First-principles data

crystal  symmetry  case  functional  remark  result
ScAlN₂  C2/m  carbon on the nitrogen site (site 1 of 4), substitution level 1/16  TPSS  doubtful: it includes the strain energy of another functional's geometry  substitution energy 3.83 eV
(001) LiCaAs surface  Pnma  3.9 Å thin film  MS0  -  electron affinity 1.58 eV
(10-10) CsMgI₃ surface  P6₃/mmc  14.1 Å thin film  sX-LDA  -  ionization energy 5.93 eV
(110) Mg₂Hf₂Ti surface  I4/mmm  8.5 Å thin film  r2SCAN meta-GGA  -  mean distance to the nearest neighbour 2.921 Å; distance between the film's outermost nuclei 6.600 Å; shortest distance between two atoms 2.793 Å